First-principles data

Cd₈Al (I4/mmm) / rev-vdW-DF2 / density of electronic states g(E) within roughly 0.2 eV on either side of the Fermi level: 0.326 states/eV per atom